Calculated properties

HSE06 gives Am1 O4 U1 (space group R-3m) a maximum absolute site-projected moment within Am spheres of 5.48 Bohr magnetons and a maximum absolute site-projected moment within U spheres of 0.92 Bohr magnetons. r2SCAN+rVV10 gives ReC2O2I2 (space group R-3) a band-gap shift per unit pressure of -149 meV/GPa, a theoretical band gap volume deformation potential of 1.49 eV, a theoretical dE_g^dir/d ln V of 1.30 eV, a slope of ln(magnetic moment) vs. ln(volume) of 0.19 and a K of 10.0 GPa. r2SCAN gives As1 Hg1 Pd5 (space group P4/mmm) an average QTAIM charge of Pd of -0.07 e, an average QTAIM charge of Hg of 0.12 e and an average QTAIM charge of As of 0.23 e. r2SCAN+U predicts that Fe2 Li6 O7 (space group P-1) has a cell volume per atom of 9.0 Å³ per atom. r2SCAN predicts that Ta3WRu (space group Cmcm) has a spectral reflectance R(λ) at 450 nm of 60 %, a spectral reflectance R(λ) at 550 nm of 61 %, a spectral reflectance R(λ) at 633 nm of 62 % and a spectral reflectance R(λ) at 650 nm of 61 %. r2SCAN+rVV10 predicts that F1 Ge1 Se1 (space group C2/m) has an average QTAIM charge of Ge of 1.18 e, an average QTAIM charge of Se of -0.46 e and an average QTAIM charge of F of -0.72 e. r2SCAN gives In3 Sn1 Sr2 (space group Cm) a principal EFG component Vzz at the Sn site of 8.02 ×10²¹ V/m² and an asymmetry parameter of the electric field gradient at Sn of 0.69. r2SCAN gives Cu1 Hf4 Zn3 (space group P4/mmm) a plasma frequency of 2.30 eV, a root-mean-square Fermi velocity of 2.46 ×10⁵ m/s, a λ × ρ0 of 27.8 ×10⁻¹⁶ Ω m², a lowest plasma frequency ωp of 1.59 eV, an ωp,max of 2.58 eV and a ρ0λ along the best axis of 21.7 ×10⁻¹⁶ Ω m². r2SCAN predicts that the 193Ir Mössbauer spectrum of BaIrO2 (space group Cmcm) has an isomer shift (IS) at the Ir site relative to Ir metal of -0.36 mm/s. r2SCAN+rVV10 predicts that C2H5LiS (space group P21/c) has an effective hole mass parallel to a of 2.3 m_0 and a hole mass along the b-axis of 3.6 m_0. r2SCAN+rVV10 gives Cl8 Sr3 Tl2 (space group C2/m) a cell volume per atom of 35.1 Å³ per atom. r2SCAN predicts that K4 O4 Po1 (space group P-1) has a cell volume per atom of 21.2 Å³ per atom. r2SCAN predicts that Hf4O (space group Cmce) has a density of states at the Fermi level with spin-orbit coupling of 0.45 per eV per atom and a cohesive energy Ec including the spin-orbit interaction of 6.56 eV per atom. r2SCAN+rVV10 shifted to the HSE06 gap predicts that Cd1 Cs1 Gd1 Te3 (space group Cmcm) has a zero-frequency electronic refractive index of 2.52, an ε∞ of 6.35, an index of refraction at 589 nm of 2.79, a birefringence in the long-wavelength limit of 0.157, a birefringence (λ = 589 nm) of 0.241 and a photon energy at which the direct absorption coefficient reaches 1 μm⁻¹ of 2.48 eV. r2SCAN predicts that In1 N2 Sb1 Zr4 (space group P-6m2) has an unscreened free-electron (Drude) plasma energy of 3.69 eV, a smallest eigenvalue of the unscreened plasma frequency tensor of 2.34 eV, an energy of the lowest-lying plasmon of 14.64 eV, a plasmonic FOM (−Re ε/Im ε) at 633 nm of 0.04, an opaque-surface solar absorptance α_sol of 42 % and a VLT (10 nm film) of 22 %. Measurements on SrLa2Al2O7 (I4/mmm) find a bulk modulus of 137 GPa. r2SCAN predicts that Ruddlesden-Popper SrLa2Al2O7 (space group I4/mmm) has a band-gap shift per unit pressure of -5.0 meV/GPa, a theoretical band gap volume deformation potential of 0.87 eV, a theoretical dE_g^dir/d ln V of 1.90 eV and a K of 176 GPa. r2SCAN+rVV10 gives Fr3SiTe3 (space group C2/m) an average QTAIM charge of Fr of 0.76 e, an average QTAIM charge of Si of 0.73 e and an average QTAIM charge of Te of -1.01 e. r2SCAN gives Ga1 Ni1 Ti1 (space group P63/mmc) a plasma frequency of 3.29 eV, a root-mean-square Fermi velocity of 3.52 ×10⁵ m/s, a λ × ρ0 of 17.2 ×10⁻¹⁶ Ω m², a lowest plasma frequency ωp of 3.19 eV, an ωp,max of 3.48 eV and a ρ0λ along the best axis of 14.6 ×10⁻¹⁶ Ω m². r2SCAN gives Ag1 Mg3 Se4 (space group Pm-3m) a n(Ag 4d) per atom summed over filled states of 9.7, an occupied Ag 4d band centre relative to EF of -4.30 eV, a n(Se 4p) per atom summed over filled states of 5.2 and an occupied Se 4p band centre relative to EF of -2.75 eV. r2SCAN+SOC predicts that Ni2RuS4 (space group Imma) has a MAE/V of 0.31 MJ/m³, an E_MAE of 0.21 meV per magnetic atom and a spin magnetization μ₀M of 0.08 T. HSE06 predicts that As2 Li1 Rb1 Si1 (space group C2/m) has a theoretical direct gap Eg^dir of 0.76 eV and a theoretical electronic band gap Eg with SOC included of 0.60 eV. r2SCAN gives Ir9 Ru1 W2 (space group P4/mmm) a 11 component of the elastic stiffness tensor in Voigt notation of 597 GPa, a 12 component of the elastic stiffness tensor in Voigt notation of 236 GPa, a 13 component of the elastic stiffness tensor in Voigt notation of 230 GPa, a 33 component of the elastic stiffness tensor in Voigt notation of 589 GPa, a 44 component of the elastic stiffness tensor in Voigt notation of 266 GPa and a 66 component of the elastic stiffness tensor in Voigt notation of 277 GPa. r2SCAN gives Ag1 F4 Na1 Zn1 (space group Imma) an average QTAIM atomic volume of Na of 8.1 Å3, an average QTAIM atomic volume of Ag of 23.7 Å3, an average QTAIM atomic volume of Zn of 8.7 Å3 and an average QTAIM atomic volume of F of 14.6 Å3. r2SCAN+rVV10 gives Am1 Co1 Cs1 S3 (space group Cmcm) an occupied Am 5f band centre relative to EF of -0.85 eV, a n(S 3p) per atom summed over filled states of 4.7 and an occupied S 3p band centre relative to EF of -2.94 eV.